formula; symmetry; method; result
FeZr3Si3; #12; DFT-r2SCAN; states at the Fermi level 0.42 per eV per atom
SrPdPtIn2; P4/nmm; DFT-r2SCAN; states at Fermi level with spin-orbit coupling 0.47 per eV per atom
Cd3HgF8; #221; DFT-r2SCAN; mean electron mass 0.41 electron masses
Nb2Ti4C3S3; #15; DFT-r2SCAN; "elastic constant (C11) 355 GPa; elastic constant (C12) 98.7 GPa; elastic constant (C13) 116 GPa; elastic constant (C22) 354 GPa; elastic constant (C23) 117 GPa; elastic constant (C33) 366 GPa"